Calculated properties

When wurtzite BeSe is calculated with GFN1-xTB (tight binding), the energy difference ΔE with respect to the zincblende phase is 9.85 meV atom⁻¹.

We ran rSCAN on wurtzite BP (remark: doubtful: it includes the strain energy of another functional's geometry) and found that its energy difference ΔE with respect to the zincblende phase is 14.06 meV atom⁻¹.